DFT results

RPBE run on single Hf atom adsorbed at the B step edge (triangular microfacet) of Ru(0001) (remark: the same calculation in r2SCAN+rVV10 missed its lab check on barriers) finished: Ea for hopping on the upper terrace = 0.352 eV, barrier to adatom hopping along the ascending step edge, on the lower terrace side = 0.360 eV, step-edge crossing barrier for a downward hop, referenced to the adatom at the upper edge = 0.963 eV, Ehrlich–Schwöbel barrier via hopping (saddle-point energy at the step minus that on the terrace) = 0.827 eV, step-descent barrier by exchange, from the upper step edge = 0.637 eV, ESB for descent by exchange (descent transition state relative to terrace transition state) = 0.501 eV
r²SCAN on HSE06 geometries run on wurtzite aluminum nitride, Se_N defect, charge 0, spin 1/2, about Cs symmetry, nucleus: N with 4 Al at 1.88 to 1.89 Å, 1.89 Å from the atom with the most spin finished: ¹⁴N quadrupole coupling constant e²qQ/h = -0.47 MHz, local spin population from Voronoi analysis = 0.036 electrons
ωB97X-D3(BJ) run on reactant complex of the gas-phase ligand exchange Mo((CH3)3CN)2(N(CH3)2)2 + SiH2Cl2 → MoH((CH3)3CN)2(N(CH3)2) + SiHCl2N(CH3)2, 2S+1 = 1 finished: Mo-N internuclear distance for the bond broken in going from reactants to products = 2.12 angstrom, bond order (Mayer) of the Mo–N bond broken on going from reactants to products = 0.56, Si-H internuclear distance for the bond broken in going from reactants to products = 1.47 angstrom, bond order (Mayer) of the Si–H bond broken on going from reactants to products = 0.92, separation of the molybdenum and hydrogen atoms between which the reaction forms a bond = 3.33 angstrom, MBO of the Mo–H bond that forms in the reaction = 0.00
r2SCAN meta-GGA run on corundum (aluminium oxide), Pb_Al defect, total spin moment of 1 μB in the 0 charge state and 0 μB in the -1 charge state (remark: such values missed their lab check) finished: 0 K emission peak width (FWHM) for capture of a CBM electron by the 0 charge state = 0.66 eV, photoluminescence linewidth at 0 K for recombination of a valence-band hole with the defect in charge state -1 = 0.61 eV
PBE0-D3(BJ)//ωB97X-D3(BJ) run on gas-phase protolysis Sc(Me-amd)Cp2 + HCl → ScCp2Cl + HMe-amd, HMe-amd: N,N'-dimethylacetamidine, Me-amd: N,N'-dimethylacetamidinate (remark: the same calculation in ωB97M-V missed its lab check on activation energies) finished: enthalpy change at 298 K from the separated reactants to the singlet activated complex of step 2 of 2 = -18.4 kJ mol⁻¹
r2SCAN meta-GGA run on an As dangling bond (backed by three Ga) near the interface of HfO2 on GaAs(110), 1.2 Å into the GaAs from interface 2, the lower (110) face of GaAs against HfO2, total charge 0, reaction: As• + H2O → As-OH + H (remark: one path at one site in one model; the released atom ends up bonded, not free; an end point may not be fully relaxed; the end is hardly a minimum; the path dips below its start; not checked against measurements) finished: energy of reaction (final minus initial state) = 2.02 eV
ωB97M-V//ωB97X-D3(BJ) run on the gas-phase silylation Ni(dmap)2 + Si2H6 → Ni(SiH3)(dmap) + SiH3OCH(CH2N(CH3)2)(CH3), dmap: 1-dimethylamino-2-propoxide (remark: not checked against measurements; spin-contaminated) finished: singlet TS enthalpy relative to isolated reactants (T = 298 K) = 59.3 kJ mol⁻¹
r2SCAN meta-GGA run on indium zinc oxide (amorphous, 1 In per 5 Zn), Zn atom (bonded to 4 O; 2.23 Å from the defect) at interstitial H (charge +1; as a hydroxyl; nearest metals Zn at 2.2 Å, Zn at 2.3 Å, Zn at 2.5 Å, Zn at 2.8 Å and Zn at 2.9 Å) (remark: such values missed their lab check; a learned potential made the glass; the sign means little, as η is near 1) finished: electric quadrupole interaction constant C_Q(⁶⁷Zn) = -20.0 MHz, asymmetry parameter of the nuclear quadrupole interaction = 0.95
rev-vdW-DF2 on r²SCAN+rVV10 geometries run on a-LaAlO3, one H2 molecule, at one cell's bottleneck, in a ring of 2 Al, 2 La and 4 O atoms, centred 1.79 Å from the nearest atom of the undisturbed glass, closest contact H to O 1.81 Å (remark: not checked against measurements; a learned potential made the glass; for the intact gas, which may also react with the glass) finished: overall permeation barrier along the optimal minimum-energy path (MEP) through the glass, referenced to the isolated gas species = 1.25 eV, migration energy Em (deepest site to the peak of the lowest-barrier path across the glass) = 1.26 eV
RPBE on rescaled PBEsol geometries run on cobalt (Co) [P6_3/mmc, hexagonal], free-standing [10-10] nanowire (d = 1.19 nm), 46-atom repeat unit, axial transport at 300 K (remark: not checked against measurements; a lower magnetic state may have been missed) finished: ballistic conductance at E − EF = -0.2 eV = 10.8 G₀, ballistic conductance at E − EF = -0.1 eV = 13.1 G₀, ballistic conductance at E − EF = +0.1 eV = 12.0 G₀, ballistic conductance at E − EF = +0.2 eV = 11.3 G₀
HSE06 ΔSCF on r²SCAN+rVV10 geometries run on hydroxylated anatase TiO2(001), with 4.7 terminal OH per nm², surface Ti atom (bonded to 5 O, and to O of the adsorbate; 1.6 Å below the adsorbate-free surface's top heavy atom; Ti-O 1.85 to 2.04 Å, Ti-adsorbate O 2.01 Å) beside the adsorbed product of the step OH* + MeSO3H → O3SMe* + H2O, coverage 0.78 per nm² (remark: its lab check passed, but had no case like this; the real surface's full reconstruction is left out; the product may have lower forms; less sure for a transition metal in a compound) finished: ΔBE(Ti 2p3/2) vs. the substrate peak = 0.15 eV
r2SCAN meta-GGA run on Al_Si in the a-HfO2/a-SiO2 stack between TiN(001) contacts with 1.7 excess O per nm², 2.9 Å from the electrode's outer plane at interface 2 (with the amorphous SiO2), at a site bonded to 4 O, 8.6×10¹³ per cm² (remark: one site in one model; not checked against measurements) finished: formation energy at the electrode's Fermi level (against fcc Al and Si) = -0.69 eV
RPBE + transition-state theory with a kT/h prefactor run on an In dangling bond (backed by two P and one O) near the interface of Al2O3 on In-terminated InP(001), 0.4 Å into the InP from interface 2, the lower cation-terminated (001) face of InP against Al2O3, total charge 0, reaction: In-H + H′2 → In-H′ + HH′ (remark: one path at one site in one model; not checked against measurements) finished: order of magnitude, log10(k/s⁻¹), of the forward rate with zero-point vibrational energy correction at 125 °C = 5.0, order of magnitude, log10(k/s⁻¹), of the forward rate with zero-point vibrational energy correction at 400 °C = 8.5
HSE06 on r²SCAN geometries run on amorphous multicomponent oxide with In, Ga and Zn cations in a mole ratio of 2:1:3, In atom (bonded to 6 O; 3.90 Å from the defect) at an O vacancy (charge +2; the missing O was bonded to 1 In and 3 Zn; nearest metals Zn at 1.9 Å, Zn at 2.1 Å, In at 2.5 Å, Zn at 2.6 Å and Zn at 3.1 Å) (remark: such values missed their lab check, which had only other elements; a learned potential made the glass) finished: ¹¹⁵In NQCC (C_Q) = -189 MHz
RPBE//rev-vdW-DF2 run on MoO2Br2 adsorbate on a tetragonal MoSi2(112) slab with Si termination and a pre-existing Br adlayer of 6.5 atoms nm⁻², surface cell area 1.24 nm² (remark: the layer has a lower arrangement that the search missed; a rough estimate, and no saddle) finished: barrier to passage of the molecule through the surface layer, measured from the gas phase = 1.14 eV
RPBE on r²SCAN+rVV10 geometries run on MFM capacitor at 0 V (ferroelectric: tetragonal P4mm PbZr0.5Ti0.5O3 (001), both electrodes: Ag (001)), 16 cation planes thick, ending in (Zr,Ti)O2 below and PbO above, ordered alloy, fcc Ag strained to fit the film, single domain (remark: not checked against measurements; sensitive to the k-mesh; an interface reacted; a band edge may be pinned at the Fermi level) finished: ferroelectric modulation of the two-interface mean electron barrier (P↑ minus P↓) = 0.64 eV
r2SCAN meta-GGA run on amorphous multicomponent oxide with In, Ga and Zn cations in a mole ratio of 1:3:2, Ga atom (with a share of the trapped electrons; neighbours O at 1.84, 1.90 and 2.18 Å; H at 1.84 Å; nearest metal Ga at 2.38 Å; 1.49 Å from the defect) at an O vacancy holding one H (charge -1; as H on metal; the missing O was bonded to 2 Ga and 1 Zn; nearest metals Ga at 1.5 Å, Ga at 1.7 Å, Zn at 2.3 Å, Ga at 3.2 Å and Ga at 3.3 Å) (remark: not checked against measurements; a learned potential made the glass; metals trap two of the electrons, and in HSE06 such forms are almost never as stable as charge +1; without the cell's charged background, about 0.2 eV higher per unit of positive charge; with the core hole its sign may differ) finished: initial-state chemical shift of the Ga 1s binding energy from its mean in the defect-free film = -0.04 eV, initial-state gallium 1s core-electron binding energy minus that of the same atom without the defect = 0.14 eV
transition-state theory on ωB97M-V//r²SCAN+rVV10 run on GaN(0001) at θ(Cl) = 0.75 ML with respect to top-layer Ga, ligand transfer Cl* + HCOOH → HCOO* + HCl, which hands HCOO to a top Ga atom (originally bonded to 3 N and 2 Cl), 1.05 nm² surface cell (remark: r2SCAN+rVV10 missed its lab check on barriers; a higher saddle may lie on the way; the polar slab has an unscreened field) finished: log10 of the reaction rate per free site (s⁻¹) from the gas at 1 Torr and 150 °C = -5.8, log10 of the reaction rate per free site (s⁻¹) from the gas at 1 Torr and 250 °C = -4.6, log10 of the reaction rate per free site (s⁻¹) from the gas at 1 Torr and 350 °C = -3.8, log10(k/s⁻¹) from the adsorbed state at 150 °C = -2.0, log10(k/s⁻¹) from the adsorbed state at 250 °C = 0.9, log10(k/s⁻¹) from the adsorbed state at 350 °C = 2.9
r²SCAN with semicore states run on indium zinc oxide (amorphous, 1 In per 3 Zn), In atom (bonded to 6 O at 2.12 to 2.43 Å), quenched, defect-free, sample ID 5 (remark: such values missed their lab check, which had only other elements; a learned potential made the glass) finished: ¹¹⁵In NQCC (C_Q) = 265 MHz
DFT (PBEsol) run on Zr at the fcc Cu Σ19(331)[1-10] symmetric tilt grain boundary, solute coverage of one atom per 1.11 nm² (remark: only its sign in r2SCAN was checked against measurements) finished: change in Griffith work of interfacial separation per solute atom (Rice-Wang, negative if embrittling), solute at the energetically preferred site on either fracture surface = 0.20 eV
DD-PBE0 on HSE06 geometries run on zinc-blende gallium(III) phosphide, O_P–Mg_Ga pair, charge -1, spin 1/2, about Cs symmetry, nucleus: Mg with 1 O at 2.00 Å and 3 P at 2.53 to 2.54 Å, part of the defect, 3.41 Å from the atom with the most spin finished: CQ(²⁵Mg) = -9.54 MHz, local spin population from Voronoi analysis = 0.040 electrons
transition-state theory with Eckart tunneling on PBE0-D3(BJ)//ωB97X-D3(BJ) run on gas-phase addition of N2H4 onto Mo((CH3)3CN)2(N(CH3)2)2, yielding the adduct Mo((CH3)3CNH)((CH3)3CN)(N(CH3)2)2(NH2NH) (remark: not checked against measurements; may be far slower at low pressure) finished: log₁₀ of the second-order rate constant (cm³ molecule⁻¹ s⁻¹) in the infinite-pressure limit at 100 °C = -28.4, log₁₀ of the second-order rate constant (cm³ molecule⁻¹ s⁻¹) in the infinite-pressure limit at 200 °C = -25.9, log₁₀ of the second-order rate constant (cm³ molecule⁻¹ s⁻¹) in the infinite-pressure limit at 300 °C = -24.1, log₁₀ of the second-order rate constant (cm³ molecule⁻¹ s⁻¹) in the infinite-pressure limit at 400 °C = -22.8
r²SCAN+rVV10 run on a single Rh adatom on Ag(111) (remark: this method missed its lab check on metal adatoms) finished: Ead, free-atom reference (negative for exothermic adsorption) = -2.780 eV
HSE06 on r²SCAN+rVV10 geometries run on wurtzite-structure ZnO with 8.33% of its cation sites occupied by Be, (0001) epitaxial film, biaxial strain of -3%, alloy modelled by one Zn44Be4O48 SQS, spatially uniform P reversal passing through hexagonal BN-like layers finished: computed Eg (at the transition state) = 2.77 eV
LAK on r²SCAN geometries run on indium gallium oxide (amorphous, 1 In per 1 Ga), O atom (bonded to 1 In and 2 Ga; 3.20 Å from the defect) at an O vacancy (charge +2; the missing O was bonded to 2 In and 1 Ga; nearest metals In at 2.1 Å, In at 2.7 Å, Ga at 3.0 Å, Ga at 3.0 Å and Ga at 3.2 Å) (remark: such values missed their lab check; a learned potential made the glass; includes a lasting rearrangement of the glass; the sign means little, as η is near 1) finished: ¹⁷O QCC (C_Q) = 4.48 MHz
r²SCAN ΔSCF run on amorphous multicomponent oxide with In, Ga and Zn cations in a mole ratio of 4:1:1, In atom (neighbours O at 2.07, 2.08, 2.13, 2.14 and 2.25 Å; nearest metal Ga at 3.16 Å), quenched, defect-free, sample ID 6 (remark: not checked against measurements; a learned potential made the glass) finished: In 3d BE shift vs. mean In BE of the defect-free film = 0.08 eV
HSE06 hybrid DFT run on substitutional fluorine impurity (F_O) in an amorphous oxide of Ga and Zn in the atomic ratio 2:1, mean of 7 sites, coordination of the replaced O: 2 Ga + 1 Zn (remark: a learned potential made the glass; not checked against measurements) finished: Fermi level, counted upwards from the conduction band minimum, at which the ion takes two electrons and parts into a neutral O vacancy and a distant ion (charge +1) = 0.06 eV
LAK ΔSCF on r²SCAN geometries run on amorphous In2O3, In atom (with a share of the trapped electrons; neighbours O at 2.15, 2.23, 2.26, 2.29 and 2.33 Å; nearest metal In at 3.05 Å; 2.22 Å from the defect) at an O vacancy holding one H (charge -1; as H on metal; the missing O was bonded to 4 In; nearest metals In at 1.9 Å, In at 2.2 Å, In at 2.4 Å, In at 2.4 Å and In at 3.4 Å) (remark: not checked against measurements; a learned potential made the glass; it may ionize in a larger cell; metals trap two of the electrons, and in HSE06 such forms are almost never as stable as charge +1; includes a lasting rearrangement of the glass; without the cell's charged background, about 0.2 eV higher per unit of positive charge) finished: In 3d BE shift vs. mean In BE of the defect-free film = -0.73 eV
HSE06 ΔSCF on r²SCAN+rVV10 geometries run on α-cristobalite SiO2(101) with a surface OCH3 density of 4.9 nm⁻², C atom (in C2H6In; bonded to 3 H and In; one of 2 alike) of reacted InMe3 (split into C2H6In (on O) and C2H6 (with CH3 from the slab, with no bond to the surface)), coverage 0.61 × 10¹⁴ cm⁻² (remark: not checked against measurements; other products may be lower) finished: C 1s core-level shift relative to C bonded to 3 H and In in gas-phase InMe3 = -1.11 eV
r²SCAN ΔSCF on r²SCAN+rVV10 geometries run on hydroxylated wurtzite ZnO(0001), with 5.6 bridging OH per nm², N atom (in C4H12GaN2; bonded to 2 C and Ga) of the adsorbed product of the step O-H* + Ga(NMe2)3 → O-Ga(NMe2)2* + HNMe2, coverage 0.92 per nm² (remark: its lab check passed, but had no case like this; the slab has an unscreened polarization field; the slab's own field lowers the top's lines by roughly 0.2 eV against the substrate's; the product may have lower forms) finished: EB(N 1s) (adsorbate-free surface E_vac = 0, calibrated to one experimental line) = 400.72 eV
r²SCAN+rVV10 run on Si(100)-(2×1):Cl with one Cl on each dimer atom, etch step (*Ge)(*Si)(*SiCl)SiCl + Cl(g) → (*Si)(*SiCl)SiCl2 + *Ge• (Cl• breaking the Si-Ge back bond, from the Si side; Ge in place of one of the site's Si neighbours), 1.18 nm² surface cell (remark: not checked against measurements; other bonds change too; without the halogen atom's spin-orbit coupling) finished: reaction energy ΔEr from the isolated reactants to the product = -1.55 eV
DD-PBE0 on HSE06 geometries run on HZO (HfZrO4) [Pc, monoclinic], N_O–C_O pair, polar orthorhombic phase, Hf and Zr in alternate (001) planes, charge 0, spin 1/2, on the O site with 2 Hf and 2 Zr at a mean 2.19 Å and the O site with 2 Hf and 2 Zr at a mean 2.19 Å, about C1 symmetry, nucleus: Hf with 6 O at 2.07 to 2.22 Å and 1 C at 2.38 Å, 2.38 Å from the atom with the most spin finished: local spin population from Voronoi analysis = 0.058 electrons